{"formula": "LiScC", "sg": "F-43m", "xc": "HSE", "remark": "doubtful: it includes the strain energy of another functional's geometry", "energy of formation [eV/atom]": -0.36}
{"formula": "cubic TiMnCoSn", "sg": "F4̄3m, cubic", "xc": "HSE", "energy of formation [eV/atom]": 0.12}
{"formula": "trigonal Cd₅HgSe₄Te₂", "sg": "P3m1, trigonal", "xc": "GGA-PBEsol", "energy of formation [eV/atom]": -0.43}
{"formula": "NaInCl4", "sg": "I-4", "xc": "r²SCAN", "energy of formation [eV/atom]": -1.56}